{"compound": "Sc2Al3Ge", "space_group": "R-3m", "method": "r2SCAN meta-GGA", "reflectance at 450 nm [%]": 60, "reflectance at 550 nm [%]": 63, "reflectance at 633 nm [%]": 61, "reflectance at 650 nm [%]": 61}
{"compound": "cubic intermetallic ScRhPdZn", "space_group": "F-43m, No. 216", "method": "r2SCAN meta-GGA", "reflectance at 450 nm [%]": 45, "reflectance at 550 nm [%]": 52, "reflectance at 633 nm [%]": 55, "reflectance at 650 nm [%]": 56}
{"compound": "Sc2Zn2Ge3", "space_group": "C2/m", "method": "r2SCAN meta-GGA", "reflectance at 450 nm [%]": 50, "reflectance at 550 nm [%]": 49, "reflectance at 633 nm [%]": 53, "reflectance at 650 nm [%]": 53}
{"compound": "tetragonal intermetallic MgZr2Cu", "space_group": "P4mm, No. 99", "method": "r2SCAN meta-GGA", "reflectance at 450 nm [%]": 60, "reflectance at 550 nm [%]": 61, "reflectance at 633 nm [%]": 63, "reflectance at 650 nm [%]": 64}
{"compound": "orthorhombic intermetallic Ta6Rh5Pd", "space_group": "Immm, No. 71", "method": "r2SCAN meta-GGA", "reflectance at 450 nm [%]": 56, "reflectance at 550 nm [%]": 60, "reflectance at 633 nm [%]": 57, "reflectance at 650 nm [%]": 56}
{"compound": "tetragonal intermetallic Co4Pd3", "space_group": "I4/mmm, No. 139", "method": "r2SCAN meta-GGA", "reflectance at 450 nm [%]": 63, "reflectance at 550 nm [%]": 72, "reflectance at 633 nm [%]": 75, "reflectance at 650 nm [%]": 76}
{"compound": "tetragonal intermetallic NbPt5Zn", "space_group": "P4/mmm, No. 123", "method": "r2SCAN meta-GGA", "reflectance at 450 nm [%]": 66, "reflectance at 550 nm [%]": 61, "reflectance at 633 nm [%]": 57, "reflectance at 650 nm [%]": 57}
{"compound": "cubic thorium antimonide ThSb", "space_group": "Pm-3m, No. 221", "method": "r²SCAN+rVV10", "reflectance at 450 nm [%]": 56, "reflectance at 550 nm [%]": 51, "reflectance at 633 nm [%]": 47, "reflectance at 650 nm [%]": 46}
{"compound": "tetragonal intermetallic Yb2Pd2In", "space_group": "P4/mbm, No. 127", "method": "r2SCAN meta-GGA", "reflectance at 450 nm [%]": 51, "reflectance at 550 nm [%]": 65, "reflectance at 633 nm [%]": 65, "reflectance at 650 nm [%]": 64}
{"compound": "orthorhombic yttrium iridium boride Y3IrB7", "space_group": "Cmcm, No. 63", "method": "r2SCAN meta-GGA", "reflectance at 450 nm [%]": 39, "reflectance at 550 nm [%]": 38, "reflectance at 633 nm [%]": 43, "reflectance at 650 nm [%]": 43}
{"compound": "cubic intermetallic MgPtBi", "space_group": "F-43m, No. 216", "method": "r2SCAN meta-GGA", "reflectance at 450 nm [%]": 41, "reflectance at 550 nm [%]": 33, "reflectance at 633 nm [%]": 33, "reflectance at 650 nm [%]": 35}
{"compound": "Sr2Zn3Ga4Ge", "space_group": "P-4m2", "method": "r2SCAN meta-GGA", "reflectance at 450 nm [%]": 56, "reflectance at 550 nm [%]": 55, "reflectance at 633 nm [%]": 58, "reflectance at 650 nm [%]": 58}